Within r²SCAN, Nb$_3$HfO$_8$ (Pmmm) is found to have an a of 3.020 Å, a cell length b of 6.865 Å, a length of lattice vector c of 6.941 Å, a density ρ of 6.752 g/cm3, an average distance from each atom to its closest neighbor of 2.031 Å and a minimum first-shell distance around Hf of 2.054 Å.

Within r²SCAN, Au2CuSn4 (C2/m) is found to have an a of 12.77 Å, a cell length b of 4.186 Å, a length of lattice vector c of 7.080 Å, a density ρ of 9.817 g/cm3, an average distance from each atom to its closest neighbor of 2.700 Å and a conventional-cell β of 123.6 deg.

Within GGA-PBEsol, Pd$_8$Mn (I4/mmm) (ferromagnetic) is found to have an a of 8.202 Å, a length of lattice vector c of 3.863 Å, a density ρ of 11.58 g/cm3 and an average distance from each atom to its closest neighbor of 2.707 Å.

LaCe$_2$Sn$_3$Bi$_6$ (C2/m) (+1% [010] uniaxial strain) was studied in r²SCAN, where its a equals 11.68 Å, its cell length b equals 7.166 Å, its length of lattice vector c equals 8.430 Å, its density ρ equals 9.576 g/cm3, its average distance from each atom to its closest neighbor equals 3.364 Å and its minimum first-shell distance around La equals 3.426 Å.

Cr$_5$Ir (P4/mmm) was studied in GGA-PBEsol, where its a equals 2.816 Å, its length of lattice vector c equals 8.833 Å, its density ρ equals 10.72 g/cm3, its average distance from each atom to its closest neighbor equals 2.438 Å, its minimum first-shell distance around Cr equals 2.397 Å and its maximum first-shell Cr–neighbour separation r$_{max}$ equals 2.816 Å.

C$_8$H$_2$Cl$_4$O$_4$ (C2/m) (at 4.5 gigapascals) was studied in HSE06+D3, where its a equals 7.842 Å, its cell length b equals 10.75 Å, its length of lattice vector c equals 5.133 Å, its density ρ equals 2.333 g/cm3, its average distance from each atom to its closest neighbor equals 1.333 Å and its minimum first-shell distance around Cl equals 1.688 Å.

PtInSi (P4/nmm) (-0.75% [110] uniaxial strain) was studied in r²SCAN, where its a equals 4.262 Å, its length of lattice vector c equals 6.160 Å, its density ρ equals 10.03 g/cm3, its average distance from each atom to its closest neighbor equals 2.579 Å, its minimum first-shell distance around Si equals 2.452 Å and its maximum first-shell Si–neighbour separation r$_{max}$ equals 2.452 Å.

Within GGA-PBEsol, RbBrF$_2$ (R$\bar{3}$m) is found to have an a of 4.550 Å, a length of lattice vector c of 17.98 Å, a density ρ of 3.143 g/cm3 and an average distance from each atom to its closest neighbor of 2.188 Å.

silicon dioxide (SiO$_2$) (P2$_1$/c) was studied in GGA-PBEsol, where its a equals 13.97 Å, its cell length b equals 5.034 Å, its length of lattice vector c equals 17.45 Å, its density ρ equals 2.028 g/cm3, its average distance from each atom to its closest neighbor equals 1.614 Å and its conventional-cell β equals 105.7 deg. When SiO2 (amorphous, fused quartz glass) is measured, the density is 2.2 g/cm³ (293 K).

Within GGA-PBEsol, Ni$_{12}$In$_2$AlGa (I4/mmm) (ε$_{biax}$ = -2.4% in the (001) plane) is found to have an a of 4.998 Å, a length of lattice vector c of 14.76 Å, a density ρ of 9.285 g/cm3, an average distance from each atom to its closest neighbor of 2.485 Å, a minimum first-shell distance around Ga of 2.481 Å and a maximum first-shell Ga–neighbour separation r$_{max}$ of 2.499 Å.

Within r2SCAN+D3(BJ), Hf$_3$Ti$_2$Se$_9$Te (P3m1) is found to have an a of 3.693 Å, a length of lattice vector c of 30.98 Å, a density ρ of 6.669 g/cm3, an average distance from each atom to its closest neighbor of 2.631 Å, a minimum first-shell distance around Te of 2.793 Å and a maximum first-shell Te–neighbour separation r$_{max}$ of 2.793 Å.

Within r²SCAN, ScBiRu$_2$O$_6$ (C2/m) is found to have an a of 5.049 Å, a cell length b of 6.178 Å, a length of lattice vector c of 7.630 Å, a density ρ of 7.785 g/cm3, an average distance from each atom to its closest neighbor of 2.055 Å and a conventional-cell β of 98.25 deg.

Within HSE, ordered SrSe$_{0.25}$Te$_{0.75}$ (Cmmm) is found to have an a of 9.331 Å, a cell length b of 13.19 Å, a length of lattice vector c of 4.659 Å, a density ρ of 4.705 g/cm3, an average distance from each atom to its closest neighbor of 3.262 Å and a minimum first-shell distance around Te of 3.298 Å.

Within GGA-PBEsol, MnNi$_5$Fe$_2$ (I4/mmm) (ε$_{biax}$ = -1% in the (001) plane) is found to have an a of 3.473 Å, a length of lattice vector c of 14.22 Å, a density ρ of 8.909 g/cm3, an average distance from each atom to its closest neighbor of 2.456 Å, a minimum first-shell distance around Ni of 2.456 Å and a maximum first-shell Ni–neighbour separation r$_{max}$ of 2.496 Å.

Within r²SCAN, Be2Cd3Se2Te3 (R3m) is found to have an a of 4.242 Å, a length of lattice vector c of 53.27 Å, a density ρ of 5.378 g/cm3 and an average distance from each atom to its closest neighbor of 2.538 Å.

Within GGA-PBEsol, CrAl8 (I4/mmm) is found to have an a of 8.440 Å, a length of lattice vector c of 3.904 Å, a density ρ of 3.199 g/cm3 and an average distance from each atom to its closest neighbor of 2.721 Å.